Computed values

formula & space group & theory & volume per atom [Å^3/atom] \\
\hline
Zr$_2$NiGe$_2$ & C2/m & r²SCAN & 17 \\